DFT results

B1 potassium chloride by DFT-PBEsol → ε(0) 5.2; vs experiment: static permittivity = 5.03 (293 K)
InAlO3 (R3c) by DFT-PBEsol → ε(0) 13.4